Computed values

| formula | symmetry | functional | frequency of the highest optical mode at q = 0 neglecting LO–TO splitting [cm^-1] |
|---|---|---|---|
| OSc₂Sn₂Sr₂ | I4/mmm | r²SCAN+rVV10 | 332 |